Q: What does r2SCAN+SOC give for holes in KNa3WO5 (space group C2/m) (remark: The holes are so heavy that they may hop rather than move in bands, which the calculation assumes)?
A: The thermopower S with 1e+18 carriers/cm³ at 600 K is 814 μV/K, the thermopower S with 1e+19 carriers/cm³ at 600 K is 615 μV/K, the thermopower S with 1e+20 carriers/cm³ at 600 K is 417 μV/K and the thermopower S with 1e+21 carriers/cm³ at 600 K is 217 μV/K.

Task: estimate the r2SCAN and r2SCAN+rVV10 result for Au2SnS3 (space group Cmc21).
Answer: ε∞ 6.61, ionic dielectric constant 1.81, refractive index n 2.57, n_max − n_min 0.365, normal-incidence reflectance below the band gap 0.194 and electronic polarizability volume 23.2 Å³ per formula unit

Task: estimate the r2SCAN result for Ti3W(PO4)6 (space group R3).
Answer: maximum phonon frequency 1284 1/cm, highest long-wavelength LO phonon frequency ωLO 1284 1/cm, mean phonon frequency 509 1/cm, Debye temperature θD from the average phonon frequency 977 K, largest gap in the phonon spectrum 196 1/cm and zero-point energy 94.7 meV atom⁻¹

Q: What does r2SCAN give for CdCu2SiSe4 (space group Pmn21, no. 31)?
A: The Fröhlich coupling constant αh is 0.57 and the dimensionless Fröhlich coupling strength for conduction electrons is 0.24.

Q: What does r2SCAN give for AuK2CsO2 (space group Pnma, no. 62)?
A: The dimensionless Fröhlich coupling strength for electrons is 5.34, the binding energy of the electron polaron is 157 meV, the Frohlich coupling strength for holes is 13.6 and the mean polar LO phonon energy is 27 meV.

Task: estimate the r2SCAN+SOC result for electrons in Ru2B3 (space group P63/mmc) (remark: The undoped crystal's own electrons and holes change the coefficient by 10 μV/K or more up to 10²¹ per cm³ at 300 K, up to 10²¹ at 600 K and up to 10²¹ at 900 K, and the second set's often at heavier doping and lower temperature too. Those values, of which some even have their sign reversed, hang on the overlap, and on giving electrons and holes the same relaxation time. r2SCAN can close a real gap).
Answer: thermopower S with 1e+18 carriers/cm³ at 300 K 2 μV/K, thermopower S with 1e+19 carriers/cm³ at 300 K 2 μV/K, thermopower S with 1e+20 carriers/cm³ at 300 K 2 μV/K and thermopower S with 1e+21 carriers/cm³ at 300 K 1 μV/K

Q: What does r2SCAN+SOC give for holes in RbAuI3 (space group C2/m) (remark: The undoped crystal's own electrons and holes change the coefficient by 10 μV/K or more up to 10¹⁹ per cm³ at 600 K and up to 10²⁰ at 900 K, and the second set's often at heavier doping and lower temperature too. Those values, of which some even have their sign reversed, hang on the gap, and on giving electrons and holes the same relaxation time. r2SCAN usually makes a gap too narrow. HSE06 gives these bands a gap of 0.79 eV)?
A: The thermopower S with 1e+18 carriers/cm³ at 300 K is 510 μV/K, the thermopower S with 1e+19 carriers/cm³ at 300 K is 317 μV/K, the thermopower S with 1e+20 carriers/cm³ at 300 K is 152 μV/K and the thermopower S with 1e+21 carriers/cm³ at 300 K is 39 μV/K.

Q: What does r2SCAN+SOC give for holes in GaCsHP3O10 (space group C2, no. 5) (remark: The holes are so heavy that they may hop rather than move in bands, which the calculation assumes)?
A: The maximum S²σ/τ at 300 K is 9.7 ×10¹⁰ W/(m K² s), the maximum S²σ/τ at 600 K is 9.7 ×10¹⁰ W/(m K² s) and the maximum S²σ/τ at 900 K is 11 ×10¹⁰ W/(m K² s).